{"compound": "Al3Pt12Ta", "space_group": "P4/mmm", "method": "DFT (r2SCAN)", "resistivity times mean free path along worst axis [×10⁻¹⁶ Ω m²]": 29.2}
{"compound": "InCo3N", "space_group": "Pm-3m", "method": "r2SCAN + SOC", "spin magnetisation [T]": 0.69}